{"compound": "an antiparallel bilayer of MgCl2 on GaS midway between AbbA BaC and AbbA CbA stacking", "system": "sites lettered from the bottom, anions in capitals, strained to a common lattice", "method": "optB86b-vdW", "remark": "not checked against measurements", "E − E(AbbA BaC) [meV per unit cell]": 10.55, "vdW gap d_vdW (atomic plane to atomic plane) [Å]": 3.235, "electrostatic potential offset between vacuum plateaus (top minus bottom) [mV]": 95.3}
{"compound": "vertically stacked bilayer of ZrSSe over GaSe (ZrSSe ordered S-Zr-Se from below) in AbbA AcB stacking", "system": "sites lettered from the bottom, anions in capitals, strained to a common lattice", "method": "LDA", "remark": "not checked against measurements", "E − E(AbbA BaC) [meV per unit cell]": 45.26, "vdW gap d_vdW (atomic plane to atomic plane) [Å]": 3.538, "electrostatic potential offset between vacuum plateaus (top minus bottom) [mV]": -280.0}
{"compound": "antiparallel-stacked bilayer of ZnCl2 in the CdI2 structure on GaS, AbbA AcB configuration", "system": "sites lettered from the bottom, anions in capitals, strained to a common lattice", "method": "optB86b-vdW", "remark": "not checked against measurements", "E − E(AbbA BaC) [meV per unit cell]": 55.17, "vdW gap d_vdW (atomic plane to atomic plane) [Å]": 3.658, "electrostatic potential offset between vacuum plateaus (top minus bottom) [mV]": 38.2}